First-principles data

r2SCAN run on CaScSe2 (P4/nmm) finished: mean Bader charge on calcium atoms = 1.45 e, mean Bader charge on scandium atoms = 1.61 e, mean Bader charge on selenium atoms = -1.53 e